DFT results

crystal; space group; case; measured; method; result
wurtzite MgO; P63mc; +5.4% shear strain between [1-100] and [0001]; unstrained MgO (Fm-3m): electronic permittivity 3.01, refractive index 1.74 (at 589 nm); DFT-PBE; "lowest optical phonon at the zone centre (negative if imaginary) 185.5 cm⁻¹; mean electronic relative permittivity 2.989; long-wavelength refractive index (mean over directions) 1.729"
Pt2Ti2GeSi; P-4m2; +1.5% biaxial strain in the (001) plane; -; DFT-PBEsol; lowest optical phonon at the zone centre (negative if imaginary) 111.7 cm⁻¹
WSi3O8; C2/m; -; -; DFT-PBE; lowest optical phonon at the zone centre (negative if imaginary) 169.2 cm⁻¹
Au2BiGaO4; P-3m1; -; -; DFT-PBEsol; lowest optical phonon at the zone centre (negative if imaginary) 32.72 cm⁻¹
B2 PdCu; Pm-3m; +1% biaxial strain in the (001) plane; -; DFT-PBEsol; lowest optical phonon at the zone centre (negative if imaginary) 216.9 cm⁻¹
InGaPSb; R3m; +0.75% biaxial strain in the (0001) plane; -; DFT-PBEsol; lowest optical phonon at the zone centre (negative if imaginary) 46.61 cm⁻¹
ZnMg2O3; C2/m; -3% biaxial strain in the (001) plane; -; DFT-PBEsol; "lowest optical phonon at the zone centre (negative if imaginary) 148.4 cm⁻¹; mean electronic relative permittivity 3.716; long-wavelength refractive index (mean over directions) 1.928"
Ir6ScAsP3; P-6; -; -; MACE-MPA-0 (machine-learned potential); lowest optical phonon at the zone centre (negative if imaginary) 21.15 cm⁻¹
Zn2CdTe3; I-4m2; -; -; DFT-PBE; lowest optical phonon at the zone centre (negative if imaginary) 40.15 cm⁻¹
Hg3S2Se; P3m1; -; -; Stillinger-Weber (force field); lowest optical phonon at the zone centre (negative if imaginary) 24.52 cm⁻¹
Zn5S4Te; R3m; -; -; Stillinger-Weber (force field); lowest optical phonon at the zone centre (negative if imaginary) 45.44 cm⁻¹
InAg; P-6m2; -; -; DFT-r2SCAN; lowest optical phonon at the zone centre (negative if imaginary) 70.56 cm⁻¹
γ-CuTi-type AgZr; -; -; -; DFT (LDA); lowest optical phonon at the zone centre (negative if imaginary) 132.2 cm⁻¹
CaSrPBr; P4/mmm; -; -; WC; lowest optical phonon at the zone centre (negative if imaginary) 68.95 cm⁻¹
CoSe; P63/mmc; -3.6% uniaxial strain along [0001], other dimensions held; -; PET-OMat-S (machine-learned potential); lowest optical phonon at the zone centre (negative if imaginary) 69.64 cm⁻¹
zinc-blende Si0.5Ge0.5; -; +1% uniaxial strain along [111]; -; PET-OMAD-S (machine-learned potential); lowest optical phonon at the zone centre (negative if imaginary) 397.2 cm⁻¹
marcasite FeS2; Pnnm; -1% biaxial strain in the (001) plane; "unstrained FeS2 (Pa-3): electronic permittivity 21.32 (infrared reflectivity oscillator fit); unstrained FeS2 (pyrite type, Pa-3): refractive index 2.5 (at 496 nm)"; DFT (LDA); "lowest optical phonon at the zone centre (negative if imaginary) 215.1 cm⁻¹; mean electronic relative permittivity 19.62; long-wavelength refractive index (mean over directions) 4.430"
AlLaH6; R-3m; +1% biaxial strain in the (0001) plane; -; MACE-MPA-0+D3(BJ) (machine-learned potential); lowest optical phonon at the zone centre (negative if imaginary) -251.1 cm⁻¹
Fe7Ni; C2/m; -; -; PET-OMat-S (machine-learned potential); lowest optical phonon at the zone centre (negative if imaginary) 89.58 cm⁻¹
ZnGeN2; R3m; at 5 GPa; -; PET-MAD-S 1.6 (machine-learned potential); lowest optical phonon at the zone centre (negative if imaginary) 132.0 cm⁻¹
PtS2; P-3m1; -; -; vdW-DF-cx; lowest optical phonon at the zone centre (negative if imaginary) 290.3 cm⁻¹
Cu2GaAlO4; P-3m1; -; -; SevenNet-0 (machine-learned potential); lowest optical phonon at the zone centre (negative if imaginary) 51.20 cm⁻¹
ordered AlAs0.75Sb0.25; P3m1; -; -; DFT-PBEsol; lowest optical phonon at the zone centre (negative if imaginary) 44.11 cm⁻¹
Hf2TaBa3O9; P4/mmm; -; -; SevenNet-0 (machine-learned potential); lowest optical phonon at the zone centre (negative if imaginary) 63.19 cm⁻¹